DFT results

| Compound | Symmetry | System | Functional | Remark | Ionization energy [eV] |
|---|---|---|---|---|---|
| MgZrNi₂Bi₂ | I4̄2d | (001) slab, MgZrBi₂ termination above 2 Ni, from the bulk band edges | HSE06 | - | 3.69 |
| Nd₃FeGaSe₇ | P6₃ | (112̄0) slab, Nd termination above Nd and Se, from the bulk band edges | r2SCAN | 4f levels left out | 3.65 |
| Ba3Te4O11 | P-1 | (01-1) surface, ending in O over O, half a plane of O, Te and Te, from the bulk band edges | r2SCAN | - | 6.05 |
| In2MoO6 | P42/mnm | (100) surface, ending in O over 2 O, from the bulk band edges | HSE06 | - | 8.63 |
| C5H3ClCuNS | P21/c | (001) surface, ending in H over H, C (out of CH), C (out of CN), Cl (out of CSCl), C, C, CS (out of CSCl), N (out of CN), H (out of CH), Cu and H, from the bulk band edges | HSE06 | - | 4.95 |
| ScPSe₂S₂ | P1̄ | (011) slab, Se termination above S, P and Sc, from the bulk band edges | r2SCAN+rVV10 | - | 6.57 |
| ordered Mg₀.₅Cd₀.₅Te | Cm | (113̄) slab, MgCdTe₂ termination above MgCdTe₂, from the bulk band edges | r2SCAN+rVV10 | - | 5.84 |
| HgIn₄P₄S | R3m | (011̄20) slab, Hg termination above In₄P₄S, from the bulk band edges | r2SCAN+rVV10 | - | 5.33 |
| Sr₃YFeO₆ | R3̄c | (101̄1) slab, half a layer of Fe termination above O, from the bulk band edges | r2SCAN+U | - | 4.85 |
| wollastonite-type CaGeO₃ | - | (010) slab, Ge termination above CaO, from the bulk band edges | r2SCAN | - | 6.16 |
| NaTb(SO4)2·H2O | P3121 | (11-20) surface, ending in 2 O over 2 O and 2 O, from the bulk band edges | HSE06 | 4f levels left out | 8.91 |
| monoclinic double perovskite Sr₂YNbO₆ | - | (001) slab, 2 O termination above YNb, from the bulk band edges | HSE06 | - | 6.58 |
| ordered CuIn₀.₅Al₀.₅Se₀.₅S₁.₅ | P1 | (101̄) slab, S termination above Al, from the bulk band edges | r2SCAN | - | 5.62 |
| CsSH | I4/m | (211) slab, H termination above Cs₂S₂, from the bulk band edges | r2SCAN+rVV10 | - | 4.64 |
| Ca₂Ta₂O₇ | Fd3̄m | (110) slab, half a layer of O termination above half a layer of CaTa, half a layer of O and CaTaO₃, from the bulk band edges | HSE06 | - | 6.21 |
| C₁₀H₁₀Cl₄MnN₂ | C2/c | (201̄) slab, H termination above CH, from the bulk band edges | r2SCAN+rVV10 | - | 5.08 |
| NaMnF₄ | P2₁/c | (010) slab, F termination above F and NaMn, from the bulk band edges | r2SCAN+U | - | 7.73 |
| cubic CdIn₂S₄ | - | (100) slab, half a layer of Cd termination above 2 S, from the bulk band edges | r2SCAN | - | 6.41 |
| hexagonal CrSi₂ | - | (101̄0) slab, Cr termination above 2 Si, from the bulk band edges | HSE06 | - | 3.99 |
| MgZn2Te3 | Cc | (010) surface, ending in ZnTe over ZnTe, from the bulk band edges | r2SCAN+rVV10 | - | 5.69 |
| CuAuGa2O4 | P-6m2 | (10-10) surface, ending in AuO2 over 2 Ga, from the bulk band edges | r2SCAN | - | 5.20 |
| CuAlSe₂ | P4₂/m | (100) slab, half a layer of Cu termination above Se, from the bulk band edges | HSE06 | - | 6.45 |
| Ag₂CdSiTeS₃ | Cm | (111) slab, Ag termination above S, from the bulk band edges | r2SCAN | - | 5.39 |
| MgSn₂O₃ | Pnma | (100) slab, O termination above O and Sn, from the bulk band edges | r2SCAN | - | 4.47 |
| Rb₂SiAs₂ | Ibam | (130) slab, Rb termination above As and As, from the bulk band edges | r2SCAN+rVV10 | - | 2.02 |
| Ba4P2O | I4/mmm | (001) surface, ending in Ba over P, from the bulk band edges | HSE06 | - | 3.29 |
| Sr₂P₄O₁₂·6H₂O | P1̄ | (010) slab, 2 H termination above H and O, from the bulk band edges | r2SCAN | - | 7.12 |
| KCaBe₂(BO₃)₂F | P3̄1c | (0001) slab, Be termination above BO₃, from the bulk band edges | HSE06 | - | 7.91 |
| PrB₃O₆ | C2/c | (101̄) slab, 2 O termination above B, from the bulk band edges | r2SCAN | 4f levels left out | 6.95 |
| ZnTiN2 | Pna21 | (100) surface, ending in ZnTiN2 over ZnTiN2, from the bulk band edges | r2SCAN | - | 4.79 |
| BaAlSiH | P3m1 | (101̄0) slab, Ba termination above Si, from the bulk band edges | r2SCAN | - | 2.03 |
| Ba2Hf3O8 | C2/m | (31-1) surface, ending in O over O and Hf, from the bulk band edges | r2SCAN | - | 6.16 |